First-principles data

* PtS₂Te₃Y₆ (space group C2/m): HSE06 hybrid DFT computed bandgap 0.00 eV
* O₆UV₂ (space group P4₂/mnm): r²SCAN+U mh (∥ ab) 3.7 m_0, hole effective mass along the c axis 3.2 m_0